Computed values

| crystal | system | method | remark | thermodynamic transition level ε(+1/-1) relative to the 4H-SiC valence band maximum [eV] |
|---|---|---|---|---|
| regular C-C bond with added F near the interface of SiO2 on the polar faces of 4H-SiC (model 4) | 1.1 Å deep in 4H-SiC, interface 1, Si-face (0001) 4H-SiC/SiO2 | TASK | one site in one model; the passivant doesn't stay bonded at the defect; the defect moves or rebonds away from this site; the same calculation in HSE06 missed its lab check | 1.06 |